With DFT (r2SCAN), we obtain for kieserite-type ZnSeO4·H2O a Zn 3d electron count per atom (filled states) of 10, an occupied Zn 3d band centre relative to the VBM of -3.77 eV, a H 1s electron count per atom (filled states) of 0.4, an occupied H 1s band centre relative to the VBM of -7.22 eV, a Se 4p electron count per atom (filled states) of 1.4 and an occupied Se 4p band centre relative to the VBM of -5.50 eV. Calculations on tetragonal CuNi9V2 (P4/mmm) with DFT (r2SCAN) yield a R at λ = 450 nm of 69 %, a R at λ = 550 nm of 71 %, a R at λ = 633 nm of 70 % and a R at λ = 650 nm of 70 %.